| crystal | symmetry | system | theory | result |
|---|---|---|---|---|
| Sn2GeSiO8 | Pm | - | r2SCAN+rVV10 | theoretical energy gap 1.8 eV |
| In4Te | P-421c | - | GGA-PBEsol | ΔHf 0.0 eV atom⁻¹ |
| zirconium disulfide (ZrS2) | P2_1/c | +1.5% [001] uniaxial strain | GGA-PBE | harmonic average of the effective mass of holes over crystal directions 0.438 m_0 |
| RhCoAl2 | P4/mmm | - | LAK | average DOS within approximately ±0.2 eV of the Fermi level 0.313 states/eV per atom; Fermi-surface average of vF 3.741 10⁵ m/s |